{"formula": "gas-phase reaction Zn(C2H5)2 + H2O2 → Zn(C2H5)(OOH) + C2H6", "xc": "transition-state theory with Eckart tunneling on ωB97M-V//ωB97X-D3(BJ)", "remark": "this method missed its lab check on rates", "log10(k∞/k_coll) at 100 °C": -12.6, "log10(k∞/k_coll) at 200 °C": -11.1, "log10(k∞/k_coll) at 300 °C": -10.1, "log10(k∞/k_coll) at 400 °C": -9.3}
{"formula": "bare Ir(111)", "case": "reaction O2 → O* + O* (dissociative adsorption), 1.02 nm² cell", "xc": "rev-vdW-DF2//r2SCAN+rVV10", "remark": "not checked against measurements", "adsorption energy prior to reaction, negative for binding [eV]": -1.43, "ΔE_rxn from the separated reactants to the product, at the most favourable site found [eV]": -3.62}
{"formula": "ligand-exchange pathway from Nb(CH3)3Cl2 + Zn(C2H5)2 to Nb(C2H5)(CH3)2Cl2 + Zn(C2H5)(CH3) in the gas phase", "xc": "PW6B95-D3(BJ)//ωB97X-D3(BJ)", "remark": "not checked against measurements", "enthalpy change from reactants to products at 298 K [kJ mol⁻¹]": -17.0}
{"formula": "pristine Ta(110)", "case": "C atom (in C4F2; bonded to C, and to 4 Ta of the surface) of reacted hexafluorobutadiene (split into 4 × F (on Ta) and C4F2 (on Ta)), 0.81 nm⁻² coverage", "xc": "r2SCAN ΔSCF on r2SCAN+rVV10 geometries", "remark": "not checked against measurements; other products may be lower", "C 1s binding energy shift with respect to C bound to 2 F and another C in gaseous C4F6 (adsorbate-free surface's work function added) [eV]": -8.20, "C 1s BE shift due to initial-state effects (reference: C attached to 2 F and one other C in an isolated C4F6 molecule, after addition of the work function of the surface without adsorbate) [eV]": -4.28, "screening contribution to the C 1s binding energy shift with respect to C bound to 2 F and C in gaseous C4F6 (adsorbate-free surface work function added) [eV]": -3.92}
{"formula": "aluminum nitride", "sg": "No. 186", "case": "V_Al at the perfect basal screw dislocation, Burgers vector 1/3⟨11-20⟩, line along ⟨11-20⟩, core structure: shuffle set, in the middle of a six-membered ring, one defect per 12.4 Å of line", "xc": "DFT-r2SCAN", "remark": "this method missed its lab check in Si; the core shifts or is rebuilt, so it depends on the defects' spacing", "defect–dislocation binding energy at EF = EV + 0.28 eV, positive for attraction [eV]": 3.63, "defect–dislocation binding energy at EF = EV + 4.6 eV, positive for attraction [eV]": 2.23}
{"formula": "tungsten", "sg": "No. 229", "case": "ordered alloy with phosphorus at a site fraction x = 1/16 on the tungsten sublattice, W15P cell in Pm-3m, no net charge, uniaxial-stress tension in [100], other stress components zero", "xc": "DFT-r2SCAN", "transverse strain ε⊥ orthogonal to [010] and the load under an applied tensile strain of 1% [%]": -0.3, "transverse strain ε⊥ orthogonal to [010] and the load under an applied tensile strain of 2.5% [%]": -0.8, "transverse strain ε⊥ orthogonal to [010] and the load under an applied tensile strain of 5% [%]": -1.5, "transverse strain ε⊥ orthogonal to [010] and the load under an applied tensile strain of 7.5% [%]": -2.3, "transverse strain ε⊥ orthogonal to [010] and the load under an applied tensile strain of 10% [%]": -3.1, "transverse strain ε⊥ orthogonal to [010] and the load under an applied tensile strain of 12.5% [%]": -3.9}
{"formula": "elementary step Si3H8* → SiH3SiHSiH3* + H* on the Si-terminated (110) surface of Mo3Si at a preadsorbed Si coverage of 8.9 nm⁻²", "case": "lateral cell area: 1.35 nm²", "xc": "RPBE//rev-vdW-DF2", "remark": "the barrier may be too low, as DFT didn't follow the whole path; the reactant is unbound in this method, so this means little", "activation barrier relative to the adsorbed reactant [eV]": 0.71}
{"formula": "SiH3 on CoSi(100) with mixed Co/Si termination and an iPr-amd precoverage of 1.3 per nm²", "case": "1.56 nm² cell, iPr-amd: N,N'-diisopropylacetamidinate", "xc": "RPBE//rev-vdW-DF2", "remark": "the same calculation in rev-vdW-DF2 missed its lab check on clean surfaces; the clean surface's cell may differ in width", "adsorption energy penalty vs. the clean surface (positive = weaker binding) [eV]": -0.01}
{"formula": "reaction RhCp(CO)2* + O* → Rh(CO)2* + cyclo[CH(O)CHCHCHCH]* on Rh(100)", "xc": "harmonic transition-state theory on r2SCAN+rVV10//rev-vdW-DF2", "remark": "the same calculation in rev-vdW-DF2 missed its lab check on barriers; the path's real top is probably higher; only an estimate, as no saddle converged", "log10 of the reverse reaction rate per site in s⁻¹ at unit coverages and 300 °C": 3.9}
{"formula": "amorphous HfAl2O5", "case": "reaction Hf-O + H2 → Hf-H + H-O of one molecule with one Hf-O bond, at one 2.11 Å bond picked as typical, with the attacked Hf bonded to 8 O, and the leaving O to 2 Al and 1 Hf at angles of 106° and 113° to the bond, in the product", "xc": "r2SCAN+rVV10", "remark": "a learned potential made the glass; other bonds change too; the attacked bond doesn't fully break", "Hf–O distance (attacked atom to leaving atom) [Å]": 2.29, "d(Hf–H) between the attacked atom and the attacking atom from the molecule [Å]": 1.84, "distance between the molecule's attacking and transferred hydrogen atoms [Å]": 2.14, "distance of the transferred hydrogen atom from the leaving oxygen atom [Å]": 1.03}
{"formula": "zero-bias MIM junction of FE Hf0.5Zr0.5O2(001) (Pca2_1) with Mo(110) on both sides", "case": "bcc Mo strained to fit an ordered-alloy film of 8 cation layers, sharp interfaces, single domain, P defined relative to cubic fluorite, top-electrode interface with 100% Sc substitution in the outermost cation layer and 1/2 O removed per substituent, poled toward the top electrode", "xc": "LDA on r2SCAN+rVV10 geometries", "remark": "the same calculation in HSE06 missed its lab check; the film became distorted at an interface", "conduction-band offset from the electrode Fermi level (P away from the interface) [eV]": 1.21, "electron barrier Φe at the interface with positive bound polarization charge [eV]": 0.58, "hole Schottky barrier height with polarization pointing away from the interface [eV]": 2.76, "Φp (P pointing toward the interface) [eV]": 3.39}
{"formula": "initially clean asymmetric-dimer Si(100)-p(2×2) with HBr added to a coverage of 5.1 × 10¹⁴ cm⁻²", "case": "recoil ejection of H from the surface, H atom 1.07 Å below the topmost atom, with 1 H-Si bond to the surface, recoil along the outward surface normal, 1.18 nm² cell, 0 K", "xc": "HSE06 on r2SCAN geometries", "remark": "the same calculation in r2SCAN missed its lab check on differences between elements' cohesive energies", "single-point removal energy of neutral H with no geometry optimization [eV]": 3.57}
{"formula": "alpha-quartz germania", "case": "As_Ge", "xc": "DFT-HSE06", "remark": "the host's gap may be too narrow; this method missed its lab check", "(-/+) transition level below the conduction band [eV]": 1.21}
{"formula": "SiMe3Cl adsorbed on hydroxylated tetragonal SrTiO3(001), SrO-ended, with 3.3 OH that bridge two Sr and 3.3 lattice OH per nm²", "case": "coverage 0.83 per nm², reacted: split into SiC3H9 (on O) and Cl (on Sr), 1 Si-Cl bond opened", "xc": "rev-vdW-DF2//r2SCAN+rVV10", "remark": "not checked against measurements; the real surface's reconstruction is left out; the surface is metastable, as it has a lower form; other products may be lower", "ΔE_ads, reactive, from the gas phase (exothermic < 0) [eV]": -2.12}
{"formula": "a-InZnO (In:Zn = 2:1)", "case": "O atom (bonded to 2 In and 2 Zn; 3.17 Å from the defect) at an O vacancy holding two H (charge 0; as two H on metals; the missing O was bonded to 4 In; nearest metals In at 1.7 Å, In at 2.4 Å, In at 2.4 Å, In at 2.8 Å and Zn at 3.7 Å)", "xc": "DFT-r2SCAN", "remark": "such values missed their lab check; a learned potential made the glass; includes a lasting rearrangement of the glass", "¹⁷O quadrupole coupling constant (C_Q) [MHz]": 1.90, "EFG tensor asymmetry": 0.54}
{"formula": "hydroxylated hexagonal La2O3(0001) (10.0 OH/nm²)", "case": "surface O atom (bonded to H and 2 La, and to Zr of the adsorbate; 0.1 Å above the adsorbate-free surface's top heavy atom) beside the adsorbed product of the step O-H* + Zr(NMe2)4 → O-Zr(NMe2)3* + HNMe2, 0.83 nm⁻² coverage", "xc": "r2SCAN ΔSCF on r2SCAN+rVV10 geometries", "remark": "its lab check passed, but had no case like this; one of several forms of this termination; the surface is metastable, as it has a lower form; the substrate's O line converged slowly; the product may have lower forms", "O 1s CLS in the initial-state approximation, relative to the substrate peak [eV]": 1.39}
{"formula": "Al/Ru(0001) (single adatom, 1.5% biaxial tensile strain)", "xc": "RPBE", "remark": "the same calculation in r2SCAN+rVV10 missed its lab check on metal adatoms", "Eb of the adatom relative to the free atom (negative = bound) [eV]": -3.855}
{"formula": "cubic diamond (carbon)", "case": "Hf_C, charge +1, spin 1/2, about Cs symmetry, nucleus: Hf with 12 C at 1.89 to 2.66 Å, part of the defect, 1.89 Å from the atom with the most spin", "xc": "DD-PBE0 on HSE06 geometries", "remark": "hardly checked against measurements for such a metal; the orbital term is left out, and may be large; the isotropic part lacks core polarization", "Hf-177 isotropic HFCC [MHz]": -40.2, "¹⁷⁷Hf dipolar HFC A_dip (A∥ = A_iso + 2A_dip) [MHz]": 30.0}
{"formula": "hafnium nitride", "sg": "No. 225", "case": "molybdenum atoms randomly occupying hafnium lattice sites, defect-to-lattice-site ratio 12.0:100, corresponding to 24% of the hafnium positions", "xc": "DFT-PBEsol", "RMS atomic displacement from lattice sites [Å]": 0.10, "ε_max, largest principal strain against the volume-matched perfect crystal, in any cell, ±2 pp [%]": 0.4}
{"formula": "cleavage of hydrogen from surface-bound CH3OH, with CH2OH and H both staying adsorbed, on NiAl(100) terminated by aluminum", "xc": "r2SCAN+rVV10//rev-vdW-DF2", "remark": "the same calculation in rev-vdW-DF2 missed its lab check", "activation barrier relative to the adsorbed reactant [eV]": 1.24, "transition-state energy referenced to the vapour-phase reactant [eV]": 0.08}
{"formula": "indium phosphide", "case": "nearest-neighbor N_P–V_In pair, charge -2, spin 1/2, about Cs symmetry, nucleus: P with 3 In at 2.55 to 2.56 Å, with the most spin", "xc": "DFT-HSE06", "local spin population from Voronoi analysis [electrons]": 0.765, "s-orbital spin population in the atom's PAW sphere [electrons]": 0.021, "integrated p spin density inside the atomic PAW sphere [electrons]": 0.377, "d contribution to the site's PAW-sphere spin magnetisation [electrons]": -0.001}
{"formula": "titanium monosilicide", "sg": "No. 62", "case": "bound He–vacancy pair, with the vacancy on the Ti site,, He surrounded by 7 Si and 6 Ti, including the cost of creating the vacancy, relative to gas-phase He and pure elemental Ti", "xc": "PBEsol on rescaled r2SCAN geometries", "remark": "not checked against measurements", "dissolution energy neglecting zero-point vibrations [eV]": 4.42, "solution energy including r2SCAN zero-point energy [eV]": 4.51}
{"formula": "theta-aluminum oxide", "sg": "No. 12", "case": "nearest-neighbor Hf_Al–H_i pair, charge +1, spin 1/2, on the Al site with 6 O at a mean 1.93 Å, about Cs symmetry, nucleus: O with 1 H at 1.09 Å and 3 Al at 1.83 to 2.01 Å, 1.09 Å from the atom with the most spin", "xc": "DFT-HSE06", "remark": "this charge is never the stable one", "isotropic hyperfine parameter a for ¹⁷O [MHz]": -166, "¹⁷O anisotropic HFCC A_aniso (A∥ = A_iso + 2A_aniso) [MHz]": -20.7, "eQV_zz/h at the ¹⁷O nucleus [MHz]": -3.71, "asymmetry parameter of the electric-field-gradient (EFG) tensor": 0.49, "local spin population from Voronoi analysis [electrons]": 0.127, "s-orbital spin population in the atom's PAW sphere [electrons]": 0.018}
{"formula": "α-quartz silica", "case": "nearest-neighbor Mg_Si–V_O pair, M_tot = 1 μ_B at q = -1, M_tot = 0 μ_B at q = -2, metastable state at q = -2", "xc": "DFT-r2SCAN", "configuration-coordinate difference ΔQ between the q = -1 and q = -2 equilibrium geometries [amu^½ Å]": 2.91, "largest atomic displacement between the -1 and -2 charge states [Å]": 0.36}